Computed values

r2SCAN+rVV10 shifted to the HSE06 gap predicts that PbGeS3 (P2_1/c) has a lowest photon energy with direct absorption coefficient α_dir ≥ 1 μm⁻¹ of 3.00 eV, a calculated energy difference ΔE (absorption onset minus band gap) of 0.30 eV, a lowest photon energy with direct absorption coefficient α_dir ≥ 10 μm⁻¹ of 3.48 eV, a linear absorption coefficient (direct transitions, 589 nm) of 0.00 per μm and an ideal solar conversion efficiency of a 0.5 micron thick PV cell without phonon-assisted absorption of 4.5 %.
r2SCAN+rVV10 gives La3YP4 (P2/c) (remark: metallic, and in good metals electrons carry most of the heat) a K/μ of 1.57, a longitudinal sound velocity of 5.49 km s⁻¹, a shear wave velocity of 3.22 km s⁻¹, a mean sound velocity vm of 3.57 km s⁻¹, a TD of 357 K and a κL,min of 0.75 W/(m K).